Calculated properties

Compound & Case & Functional & Remark & Result \\
\hline
La$_{2}$Hf$_{2}$O$_{7}$ in non-crystalline form & reaction La-O + NH3 → La-NH2 + H-O of one molecule with one La-O bond, at one 2.43 Å bond picked for a low transition state, with the attacked La bonded to 5 O, and the leaving O to 1 Hf and 2 La at angles of 118° and 129° to the bond, with the molecule beside it, before it reacts & r2SCAN+rVV10 & a learned potential made the glass; other bonds change too & Bader charge of the attacked La 2.13 e; Bader charge of the leaving O -1.34 e; Bader charge of the molecule's N -1.38 e; Bader charge of the transferred H 0.49 e \\
LaAlO$_{3}$ in non-crystalline form & reaction La-O + CH3OH → La-OCH3 + H-O of one molecule with one La-O bond, at a single 2.45 Å bond chosen for a low-lying transition state, where the attacked La has 7 O neighbours and the leaving O has 1 Al and 2 La neighbours at 96° and 122° to that bond, in the product & r2SCAN+rVV10 & a learned potential made the glass; other bonds change too; the molecule falls apart with no barrier; the attacked bond doesn't fully break & Bader charge of the attacked La 2.18 e; Bader charge of the leaving O -1.50 e; Bader charge of the molecule's O -1.25 e; Bader charge of the transferred H 0.66 e \\